BSe, 2D sheet, bilayer, parallel stacking, Se over Se; r2SCAN+D3(BJ); interlayer binding energy Eb of the two sheets: 0.204 J/m^2
Li2MnBr2Cl2 (Pmm2), superlattice, 2/2 stacking; r2SCAN meta-GGA; E_f: -1.8 eV/atom
macedonite (PbTiO3); HSE06 hybrid DFT; unit-cell parameter a: 3.810 Å; unit-cell edge length c: 4.647 Å; mass density: 7.459 g/cm3; mean nearest-neighbor separation: 1.970 Å; mean nearest-neighbour (NN) distance of lead for a coordination number of 8: 2.644 Å [experiment: a = 3.896, c = 4.136 Å (tetragonal perovskite type), density 7.72 g/cm³ (ceramic)]
LuScCu2Si2 (P-3m1), superlattice, 1/1 stacking; r2SCAN meta-GGA; mean density of states in a window of roughly ±0.4 eV centred on EF: 0.376 states/eV per atom